DFT results

According to HISS+SOC, a film with its surfaces parallel to the (110) planes of BeGeN₂ (film thickness ~7 Å, plane indexed on the ordered lattice, Mg replacing the outermost Be atoms) has an electron affinity of 2.4 eV.
At the HLE16 level, the monoclinic Cu₂Ge₃O₈(110) surface in C2/m (t_film = 9.7 Å) (remark: not the ground state) shows an electron affinity of 8.0 eV.